Task: estimate the PBEsol result for Bi<sub>2</sub>Sr<sub>3</sub>O<sub>8</sub> in R-3m (remark: doubtful).
Answer: directional harmonic mean hole mass ⟨1/m<sub>h</sub>*⟩⁻¹ 1.002 m0

Task: estimate the r2SCAN result for ordered CaSe<sub>0.8</sub>Te<sub>0.2</sub> in Immm.
Answer: directional harmonic mean hole mass ⟨1/m<sub>h</sub>*⟩⁻¹ 0.448 m0

Task: estimate the mBJ result for ordered Sc<sub>0.25</sub>Ga<sub>0.25</sub>Al<sub>0.5</sub>N in P4mm.
Answer: directional harmonic mean hole mass ⟨1/m<sub>h</sub>*⟩⁻¹ 0.427 m0

Q: What does r2SCAN+D3(BJ) give for Mg2SeBr2 in P-3m1?
A: The directional harmonic mean hole mass ⟨1/m<sub>h</sub>*⟩⁻¹ is 0.559 m0.

Q: What does r2SCAN give for PbPdTi in F-43m?
A: The directional harmonic mean hole mass ⟨1/m<sub>h</sub>*⟩⁻¹ is 0.794 m0, the Voigt–Reuss–Hill shear modulus is 40.83 GPa, the E<sub>VRH</sub> is 109.9 GPa, the stiffness matrix element C11 is 161.7 GPa and the stiffness matrix element C12 is 97.72 GPa.

Task: estimate the optB86b-vdW result for Al<sub>2</sub>MnV in F-43m (remark: doubtful: the gap is so narrow that the bands may be inverted).
Answer: directional harmonic mean hole mass ⟨1/m<sub>h</sub>*⟩⁻¹ 0.532 m0

Q: What does HSE06+D3(BJ) give for SnAl<sub>2</sub>Si<sub>3</sub>O<sub>11</sub> in P1?
A: The directional harmonic mean hole mass ⟨1/m<sub>h</sub>*⟩⁻¹ is 3.546 m0 and the highest phonon frequency at q = 0 for the cell used in the calculation is 1134 cm-1.

Task: estimate the r2SCAN result for AlLaBr<sub>6</sub> in Fm-3m (remark: doubtful).
Answer: directional harmonic mean hole mass ⟨1/m<sub>h</sub>*⟩⁻¹ 1.403 m0

Task: estimate the HISS+SOC result for LuNaKCsF<sub>6</sub> in I-4 (remark: doubtful).
Answer: directional harmonic mean hole mass ⟨1/m<sub>h</sub>*⟩⁻¹ 5.894 m0

Task: estimate the PBEsol result for TlAgGeCl<sub>6</sub> in P312.
Answer: directional harmonic mean hole mass ⟨1/m<sub>h</sub>*⟩⁻¹ 1.401 m0, Voigt–Reuss–Hill shear modulus 5.29 GPa, E<sub>VRH</sub> 14.54 GPa, stiffness matrix element C11 34.56 GPa and stiffness matrix element C12 24.47 GPa

Q: What does r2SCAN give for PbSi4C5 in P3m1?
A: The directional harmonic mean hole mass ⟨1/m<sub>h</sub>*⟩⁻¹ is 0.619 m0.

Task: estimate the r2SCAN result for ordered In<sub>0.2</sub>Ga<sub>0.8</sub>Sb in I-4m2 (remark: doubtful: the gap is so narrow that the bands may be inverted).
Answer: directional harmonic mean hole mass ⟨1/m<sub>h</sub>*⟩⁻¹ 0.042 m0

Q: What does r2SCAN+D3(BJ) give for LiYTe2 in R3m?
A: The directional harmonic mean hole mass ⟨1/m<sub>h</sub>*⟩⁻¹ is 1.037 m0.

Task: estimate the r2SCAN result for MgHgS2 in P3m1.
Answer: directional harmonic mean hole mass ⟨1/m<sub>h</sub>*⟩⁻¹ 0.394 m0

Task: estimate the PBEsol result for SnAlNaTeSe<sub>3</sub> in P1.
Answer: directional harmonic mean hole mass ⟨1/m<sub>h</sub>*⟩⁻¹ 1.473 m0, Voigt–Reuss–Hill shear modulus 7.98 GPa, E<sub>VRH</sub> 20.79 GPa, highest phonon frequency at q = 0 for the cell used in the calculation 374.7 cm-1, mixing enthalpy with respect to I-4 NaAlSnSe<sub>4</sub> and I-4 NaAlSnTe<sub>4</sub> 1.025 meV atom⁻¹ and Poisson's ratio (Voigt–Reuss–Hill average) 0.302

Task: estimate the r2SCAN result for AuY<sub>2</sub>LiO<sub>2</sub>Te<sub>2</sub> in P-4m2.
Answer: directional harmonic mean hole mass ⟨1/m<sub>h</sub>*⟩⁻¹ 0.454 m0

Q: What does r2SCAN give for ordered MgAsS<sub>2</sub>Br<sub>0.5</sub>Cl<sub>0.5</sub> in Cm?
A: The directional harmonic mean hole mass ⟨1/m<sub>h</sub>*⟩⁻¹ is 2.119 m0.

Q: What does r2SCAN give for MgLi<sub>2</sub>SiSe<sub>4</sub> in I-4 (remark: doubtful)?
A: The directional harmonic mean hole mass ⟨1/m<sub>h</sub>*⟩⁻¹ is 1.122 m0.

Task: estimate the optB86b-vdW result for Be<sub>2</sub>MgSe<sub>3</sub> in Cc.
Answer: directional harmonic mean hole mass ⟨1/m<sub>h</sub>*⟩⁻¹ 0.469 m0

Q: What does MS2 give for CaCP<sub>2</sub> in R-3m?
A: The directional harmonic mean hole mass ⟨1/m<sub>h</sub>*⟩⁻¹ is 0.300 m0.

Q: What does LDA give for Ga<sub>3</sub>Al<sub>2</sub>P<sub>3</sub>Se<sub>3</sub> in Pm?
A: The directional harmonic mean hole mass ⟨1/m<sub>h</sub>*⟩⁻¹ is 0.566 m0 and the mixing enthalpy with respect to Pmm2 Ga<sub>5</sub>P<sub>3</sub>Se<sub>3</sub> and Pmm2 Al<sub>5</sub>P<sub>3</sub>Se<sub>3</sub> is -2.432 meV atom⁻¹.

Q: What does PBEsol give for LiScO<sub>2</sub> in R-3m (remark: doubtful)?
A: The directional harmonic mean hole mass ⟨1/m<sub>h</sub>*⟩⁻¹ is 1.120 m0.

Task: estimate the r2SCAN+rVV10 result for Cu<sub>2</sub>SrSiSe<sub>2</sub>Te<sub>2</sub> in C2.
Answer: directional harmonic mean hole mass ⟨1/m<sub>h</sub>*⟩⁻¹ 1.154 m0

Task: estimate the PBEsol result for Cs4AuIBrCl in P2/m (remark: doubtful).
Answer: directional harmonic mean hole mass ⟨1/m<sub>h</sub>*⟩⁻¹ 1.543 m0